Calculated properties

thermal ALD of RuAl on Al-terminated RuAl(100) from Ru(EtCp)2, then Al(CH3)2Cl, then H2, doses: 10 Pa for 2 s then 100 Pa for 10 s then 100 Pa for 10 s, with 5 s purges / a mean-field microkinetic model on optB88-vdW//rev-vdW-DF2 (worse than guessing on published processes) (remark: this model missed its lab check; depends on steps whose barriers are unknown; the model has no sink for the precursor's carbon, so any that stays limits growth; no growth of RuAl, with solid C favoured; that may be false, as this functional puts deposition too far uphill; not yet steady) / net Al GPC at 200 °C 0.014 atoms/nm² / net Ru GPC at 200 °C 0.00 atoms/nm²